First-principles data

cubic YSi$_2$ (Fm-3m, No. 225)
functional: LDA
remark: doubtful: it includes the strain energy of another functional's geometry
ΔE$_f$: 0.16 eV atom⁻¹

tetragonal TaFeLaBaO$_6$ (I-4, No. 82)
functional: r2SCAN
ΔE$_f$: -3.04 eV atom⁻¹

Zn4Ga2N (I41/amd)
functional: PBEsol
ΔE$_f$: 0.19 eV atom⁻¹

rhombohedral Cu$_6$Ge (R-3m, No. 166)
functional: MACE-MPA-0 (machine-learned potential)
ΔE$_f$: 0.03 eV atom⁻¹

rhombohedral VScMg$_2$O$_6$ (R3, No. 146)
functional: RPA@r²SCAN
remark: doubtful: it includes the strain energy of another functional's geometry
ΔE$_f$: -2.98 eV atom⁻¹

rhombohedral YCaB$_2$S$_6$ (R-3, No. 148)
functional: WC
remark: doubtful: it includes the strain energy of another functional's geometry
ΔE$_f$: -1.03 eV atom⁻¹

trigonal GaCdInF$_6$ (P312, No. 149)
functional: vdW-DF-cx
remark: doubtful: it includes the strain energy of another functional's geometry
ΔE$_f$: -2.25 eV atom⁻¹

tetragonal CoIr$_4$Ta$_3$ (P4/mmm, No. 123)
functional: PBEsol
ΔE$_f$: -0.40 eV atom⁻¹

monoclinic ScSbSe$_3$ (Cc, No. 9)
functional: PBEsol
ΔE$_f$: -0.84 eV atom⁻¹

triclinic HgCu$_2$SiSeTe$_3$ (P1, No. 1)
functional: PBEsol
ΔE$_f$: -0.06 eV atom⁻¹

Cr2AlInSe6 (Cm), spins ferromagnetic
functional: LDA
remark: doubtful: it includes the strain energy of another functional's geometry
ΔE$_f$: -0.50 eV atom⁻¹

tetragonal SnZnNa$_2$S$_4$ (I-42m, No. 121)
functional: PET-MAD-S 1.6 (machine-learned potential)
ΔE$_f$: -0.98 eV atom⁻¹